Calculated properties

| Formula | Space group | Case | Theory | Remark | Result |
|---|---|---|---|---|---|
| Na3ClBr2 | P-3m1 | at 0.5 GPa | PBEsol | without LO-TO splitting | highest phonon wavenumber at q = 0 (without LO–TO splitting) 218 1/cm |
| GeBiSe₃ | R-3 | - | rVV10 | - | mean atomic volume 28.6 Å³/atom |
| GaAl₃N₃P | Cm | (010) plane strained biaxially by -1.5% | HSE06 | - | calculated Eg^dir 1.093 eV; energy difference ΔE with respect to the unstrained lattice 5.589 meV per atom; mean in-plane stress σ∥ (positive = tensile) -4.667 GPa |
| KRbLaYTe₄ | P2/m | - | SOGGA | - | mean atomic volume 36.7 Å³/atom |
| Mg₂Rh₄AlSi | P4/mmm | - | r2SCAN | - | phonon resistivity ρph perpendicular to c at T = 300 K 3.291 uOhm cm; ρph(300 K) along c 3.525 uOhm cm; λ 0.066; electron mean free path at 300 K 61.42 nm |
| In₄GaPAs₄ | Imm2 | -2.4% uniaxial deformation along [010] | PET-OMat-S (machine-learned potential) | - | mean atomic volume 27.4 Å³/atom |
| Na3Bi2SbTe6 | C2/m | - | PBEsol | doubtful: it relaxed to a cell whose proportions differ from the given one's by over 8% | static relative permittivity 42.2 |
| Ta₄Cu₃AgAl₄ | P2/m | - | r2SCAN | - | near-Fermi-level density of states (DOS, window half-width ≈ 0.4 eV) 0.524 states/eV per atom; highest phonon frequency at q = 0 for the cell used in the calculation 503.7 1/cm; ΔH_mix relative to TaCuAl (Imma) and TaAgAl (Imma) 5.920 meV per atom |
| ordered In₀.₄Al₀.₆As | R3m | - | HSE06 | - | calculated Eg^dir 1.524 eV |
| Sb₄Te₄SeS | P2/m | - | r2SCAN+D3(BJ) | - | mean distance between the antimony site and the 6 closest atoms 2.966 Å |
| SmNi2P2 | Fmmm | - | r2SCAN | - | net magnetic moment μ 0.00 μB/atom |
| MgIn₂SiO₆ | R3 | - | MACE-MPA-0+D3(BJ) (machine-learned potential) | - | bulk modulus 158 GPa |